Computed values

When a neutral vacancy on the Ca sublattice (5-fold site) in tetragonal PdCa₃Ba in I4mm (25-atom cell, from the pure elements) is calculated with GGA-PBEsol, the formation enthalpy is 0.95 eV.

When cubic ZnAuPdMg in F4̄3m is calculated with r²SCAN+SOC, the E_f is -0.55 eV atom⁻¹.

When monoclinic CaSrPbBaTe₄ in P2/m is calculated with TPSS, the E_f is -1.44 eV atom⁻¹.

We ran HSE03 on trigonal Sn₂AgPd (112̄0) in P3̄m1 (10.4 Å film) and found that its work function is 4.44 eV.

We ran r²SCAN+D3(BJ) on La2HFCl4 in C2/m and found that its E_f is -2.77 eV atom⁻¹.

We ran r²SCAN+D3(BJ)-ATM on tetragonal Zr₂O in P4₂/mnm and found that its electronic DOS in a window of about ±0.2 eV centered on the Fermi energy is 0.457 states/eV per atom.

When a (10-10) film of Sr2RhGa6 (about 10 Å thick (on the ordered crystal's own axes), with Al for the outermost Ga) is calculated with GGA-PBEsol, the avg. NN distance r_NN is 2.679 Å, the z_max − z_min of the atomic positions is 9.128 Å and the nearest-neighbour distance from a substitution site to the rest of the slab is 2.462 Å.

When a neutral vacancy on the S sublattice (site 1 of 2) in triclinic VS₂N₃Br₂ in P1̄ (32-atom cell) is calculated with rVV10, the total magnetization of the cell is 2 μ_B.